Computed values

SrTiO3 in non-crystalline form, reaction Ti-O + NH3 → Ti-NH2 + H-O of one molecule with one Ti-O bond, at one 1.78 Å bond picked as typical, with the attacked Ti bonded to 4 O, and the leaving O to 1 Ti and 3 Sr at angles of 99°, 108° and 133° to the bond, before the molecule comes
functional: r2SCAN+rVV10
remark: a learned potential made the glass
net charge on the attacked Ti by Bader partitioning: 2.15 e
net atomic charge of the leaving O from Bader analysis: -1.27 e

TiO2 in non-crystalline form, reaction Ti-O + HCl → Ti-Cl + H-O of one molecule with one Ti-O bond, for one 1.92 Å Ti–O linkage taken as typical, its target Ti having 6 bonds to O and its leaving O bridging 3 Ti at 102° and 160° to the linkage, computed before adding the molecule
functional: r2SCAN+rVV10
remark: a learned potential made the glass
net charge on the attacked Ti by Bader partitioning: 2.32 e
net atomic charge of the leaving O from Bader analysis: -1.20 e